* SrV2O4Se2 (P21): r²SCAN density 4.54 g/cm^3, energy above the convex hull of competing phases 98 meV per atom, cohesive energy 5.27 eV per atom, D(E_F) 0.15 per eV per atom
* CrRu2Rh2 (R-3m): r²SCAN density 11.24 g/cm^3, energy above the convex hull of competing phases 60 meV per atom, cohesive energy 5.42 eV per atom, D(E_F) 0.96 per eV per atom
* monoclinic lithium metavanadate (C2/c): r²SCAN density 3.03 g/cm^3, energy above the convex hull of competing phases -4 meV per atom, cohesive energy 5.48 eV per atom; vs experiment: density 3.005 g/cm³ (single crystal, Archimedes)
* Ge₂MoN₄ (Imma): r²SCAN density 6.69 g/cm^3, energy above the convex hull of competing phases 237 meV per atom, cohesive energy 4.71 eV per atom, D(E_F) 0.32 per eV per atom